DFT results

r2SCAN gives a (110)-oriented surface of ordered AlP0.5Sb0.5 (space group Pmc21) (10.6 Å thick film) an ionization energy of 5.5 eV. optB88-vdW predicts that aluminum at the palladium position (AlPd) in high-pressure cubic PdF2 (substituted fraction x = 1/8) has a density of states within about 0.4 eV of the Fermi level of 0.794 states/eV per atom. revTPSS predicts that gold at the cobalt position (AuCo) (16-fold site) in Co5 Zr1 (space group F-43m) (substituted fraction x = 1/20) has a density of states within about 0.4 eV of the Fermi level of 1.269 states/eV per atom, a spin polarisation near the Fermi level of -69.14 %, a net spin moment of the cell of 26.15 μB and a largest spin moment on one atom of 1.735 μB. LDA predicts that a 2D sheet of As1 S2 Sb2 (space group C2/m) (N = 2 layers) has an electron affinity of 3.9 eV. SG4 gives a (010)-oriented surface of Cd2 Hg1 Se2 Te1 (space group Cm) (6.6 Å thick film) (remark: doubtful: it includes the strain energy of another functional's geometry) a surface energy of 0.2 J/m². PBEsol predicts that zinc at the indium position (ZnIn) in In2 N3 Ti5 (space group R-3m) (substituted fraction x = 1/8) has a density of states within about 0.4 eV of the Fermi level of 0.506 states/eV per atom. revTPSS gives the neutral magnesium self-interstitial (Mg_i) in Mg4 Pd2 Sn5 (space group P2/m) (33-atom host supercell) a density of states within about 0.4 eV of the Fermi level of 0.390 states/eV per atom. GW (G₀W₀@r2SCAN) gives a 2D sheet of S1 Te1 W1 (space group R3m) (N = 2 layers) a theoretical smallest direct gap of 2.287 eV. When Fe (bcc, Im-3m) is measured, the saturation moment per atom is 2.2 μB (0 K). PBEsol+SOC gives Fe (space group P6/mmm) a magnetic moment of 0.0 μB per atom. MS0 predicts that titanium at the hafnium position (TiHf) in cubic Hf3N4 (space group I-43d) (substituted fraction x = 1/12) (remark: doubtful: it includes the strain energy of another functional's geometry) has a substitution energy of 0.8 eV. PBEsol gives Ag1 Cu1 Ga2 V4 (space group Pm) a volume of 14 Å³ per atom. PBEsol predicts that Cu substituting for Hg (site 1 of 3) in Ag4Hg3Sn2Se9 (space group P1) (1 in 6) has a theoretical gap between filled and empty levels of 0.000 eV. PBEsol gives the (010) surface of Ag5In2Sn2 (space group P-1) (15.2 Å film) a mean distance to the nearest neighbour of 2.852 Å, a distance between the film's outermost nuclei of 13.14 Å and a shortest distance between two atoms of 2.787 Å. PBEsol predicts that a neutral aluminum vacancy defect (VAl) (site 1 of 2) in Al2 Ga1 In4 P7 (space group Imm2) (28-atom host supercell) (remark: doubtful) has a net spin moment of the cell of 0.493 μB and a largest spin moment on one atom of 0.061 μB. PET-OMAD-S (machine-learned potential) predicts that C4 Mo2 Si1 Ti1 (space group P3m1) (remark: doubtful: it relaxed to a cell whose proportions differ from the given one's by over 8%) has an elastic constant C44 of 38.07 GPa, a Poisson's ratio (Hill average) of 0.371, a longitudinal speed of sound in a polycrystal of 7.234 km/s, a transverse speed of sound in a polycrystal of 3.276 km/s and an elastic Debye temperature of 479.6 K. r2SCAN gives a (11-20)-oriented surface of Ag1 Al4 Ge2 Y1 (space group R-3m) (10.5 Å thick film) a surface energy of 1.1 J/m².